Computed values

| Crystal | Space group | Theory | Remark | Formation energy referenced to the R3̄c phases of SrTiO₃ and BaTiO₃ [meV atom⁻¹] |
|---|---|---|---|---|
| ordered Ba₀.₅Sr₀.₅TiO₃ | Fm3̄m, cubic | PET-OMAD-S+D3(BJ) (machine-learned potential) | doubtful: the cell and its end members may not have kept one structure | 7.150 |